First-principles data

We ran harmonic transition-state theory on rev-vdW-DF2 on the surface reaction Al(C2H5)F2(a) → AlF2(a) + C2H5(a) over Al-terminated TiAl(110) (γ phase) (remark: this method missed its lab check on barriers; no saddle was found on the path) and found that its lg(k_fwd/s⁻¹) at 200 °C is 7.6, its lg(k_fwd/s⁻¹) at 300 °C is 8.7, its lg(k_fwd/s⁻¹) at 400 °C is 9.5, its log10 of the reverse rate coefficient in s⁻¹ per surface site at 300 °C, for unit coverages of the reacting species is 12.6 and its log10 of the reactive sticking coefficient at 300 °C is 0.0.
When gaseous WO(OMe)2 (name: dimethoxooxotungsten) is calculated with ωB97M-V//ωB97X-D3(BJ), the W 5d weight in the hole orbital created by vertical ionization is 62 %, the W 6s weight in the hole orbital created by vertical ionization is 33 % and the rms radius of the orbital vacated by ionization without geometry relaxation is 1.5 Å.
We ran rev-vdW-DF2//r²SCAN+rVV10 on bis(ethylcyclopentadienyl)ruthenium adsorbed on a full inhibitor layer of bis(dimethylamino)dimethylsilane (bound by SiMe2(NMe2)2 + H* → SiC4H12N* + C2H7N; 2.0 per nm²), less one molecule per cell, on OH-terminated amorphous TiO2 (4.1 OH nm⁻²) (A = 1.46 nm² per cell) (remark: not checked against measurements; one patch of a glass that a learned potential made) and found that its energy change on adsorption of the intact molecule (negative if bound) is -0.90 eV.
When the reaction C2H5S* → C2H4 + S* + H* at a full inhibitor layer of ethanethiol (bound by EtSH + OH* → C2H5S* + H2O; 3.3 per nm²) on OH-terminated amorphous HfO2 (6.7 OH nm⁻²) (A = 1.19 nm² per cell) is calculated with r²SCAN+rVV10 (remark: one patch of a glass that a learned potential made; the reference surface relaxed to a lower form), the d(H–O) of the new bond in the product is 0.97 Å.
When the reaction RhH(PF3)4* → RhH(PF3)3* + PF3* on Si-terminated MnP-type RhSi(011) (axes b < a < c) precovered with 5.1 I per nm² (in-plane cell area 1.58 nm²) is calculated with RPBE//rev-vdW-DF2 (remark: the layer rearranges into a higher form than its reference, and a lower one may exist; the search may have missed a lower arrangement of the layer), the TS energy vs. gas-phase reactant is 2.67 eV.
When Cl substituting for Si at the (113) twin boundary in C54 TiSi2 (1.4 solutes/nm², a < b < c setting) is calculated with r2SCAN, the minimum Cl-Ti internuclear distance is 2.53 Å, the minimum Cl-Si internuclear distance is 2.72 Å, the Bader partial charge on the Cl solute is -0.77 e and the dilation normal to the GB plane relative to the clean GB is 0.05 Å.
When the point defect Sr(Ga) in wurtzite GaN (minimum-energy configuration at every charge state) is calculated with HSE06 (remark: not checked against measurements), the (1-/0) CTL above the VBM is 0.78 eV, the pressure derivative of the (0/-1) level position above the valence-band maximum is 1 meV/GPa and the pressure derivative of the (0/-1) level depth below the conduction-band minimum is 37 meV/GPa.
We ran scalar-relativistic LDA on a two-atom system of uncharged Ta and Os in free space (collision treated classically, repulsive wall only, lowest state found, as a function of relative translational energy) (remark: not checked against measurements) and found that its MTCS at 100 eV is 4.89 Å², its MTCS at 300 eV is 3.44 Å², its MTCS at 1000 eV is 2.12 Å² and its MTCS at 3000 eV is 1.27 Å².
When the point defect Vac(V) in VSi2 (space group P6_222, hexagonal) is calculated with PBEsol + dilute-defect thermodynamics (remark: not checked against measurements), the effective defect formation energy in the stoichiometric compound at low temperature is 2.13 eV.
We ran PBE0-D3(BJ)//ωB97X-D3(BJ) on the gas-phase dissociation Ti(NH2)(NMe2)2 → Ti(NMe2)2 + NH2 (remark: not checked against measurements) and found that its D_0 is 3.98 eV.
When the reaction CH3C(CH)NCCH3* → CH3C(CH)N* + CH3C* on Si-terminated CoSi2(111) is calculated with rev-vdW-DF2, the N-C separation at the saddle point for the dissociating bond is 2.27 Å, the TS imaginary mode frequency with a frozen slab (absolute value) is 194 cm-1, the transition-state net Bader charge of the adsorbate is -2.21 e and the ZPE correction to Ea,fwd is -0.07 eV.
We ran LAK on r²SCAN geometries on a Zn atom (bonded to 4 O; 2.94 Å from the defect) at interstitial H (charge -1; as a hydroxyl; nearest metals Zn at 2.3 Å, Ga at 2.3 Å, Ga at 2.5 Å, Ga at 2.6 Å and Zn at 2.9 Å) in amorphous form of InGaZnO4 (remark: such values missed their lab check; a learned potential made the glass; it may ionize in a larger cell; metals trap two of the electrons, and in HSE06 such forms are almost never as stable as charge +1) and found that its ⁶⁷Zn NMR quadrupolar coupling parameter C_Q is 14.6 MHz.
When Mn on N's site in Mo2N (space group I41/amd) is calculated with r2SCAN (remark: not checked against measurements; the host's order may not be its lowest; the perfect host can distort, which makes this less sure), the dissolution energy of Mn with bulk Mn and N2 as reference states is 4.72 eV.
We ran transition-state theory on r²SCAN+rVV10 on the reaction O-H* + HfCl4 → O-HfCl3* + HCl at a full inhibitor layer of trimethoxy(propyl)silane (bound by Si(nPr)(OMe)3 + H* → SiC5H13O2* + CH4O; 2.8 per nm²), less one molecule per cell, on OH-terminated amorphous SiO2 (4.1 OH nm⁻²) (surface cell area 1.45 nm², p = 10 Pa) (remark: not checked against measurements; an unconfirmed saddle; one patch of a glass that a learned potential made; the separated products may be too high; the slab has a lower form; with estimated vibrations) and found that its log10 of the net rate per site in s⁻¹ at 150 °C, for this reaction in the absence of competing ones is 4.2, its log10 of the net rate per site in s⁻¹ at 250 °C, for this reaction in the absence of competing ones is 4.1 and its log10 of the net rate per site in s⁻¹ at 350 °C, for this reaction in the absence of competing ones is 4.1.
We ran PBE0-D3(BJ) on the gas-phase reaction AlMe2(iPr) → AlMe2 + iPr (remark: not checked against measurements) and found that its BDE_298 is 281.0 kJ mol⁻¹ and its entropy of reaction at 298 K and 1 bar is 169 J/(mol K).
We ran r2SCAN on the point defect H(O) in ferroelectric LiNbO3 and found that its number of unpaired electrons in the +3 charge state is 0.0, its number of unpaired electrons in the +1 charge state is 0.0 and its number of unpaired electrons in the 0 charge state is 1.